Computed values

We ran GGA-PBEsol on SiO2 (Fddd, orthorhombic) (under biaxial strain of +1% in the (001) plane, other dimensions fixed) and found that its lowest Γ-point phonon frequency excluding acoustic modes (imaginary reported as negative) is 40.11 cm⁻¹, its relative permittivity ε_r (electronic contribution, averaged over directions) is 2.364 and its direction-averaged n(0) is 1.538. In the lab, unstrained SiO2 (amorphous) shows an electronic permittivity of 2.13 (293 K, square of refractive index). In the lab, unstrained SiO2 (quartz) shows a refractive index of 1.544 (at 589 nm, uniaxial crystal). We ran optB88-vdW on ReSeTe (P-6m2, hexagonal) and found that its lowest Γ-point phonon frequency excluding acoustic modes (imaginary reported as negative) is 20.21 cm⁻¹.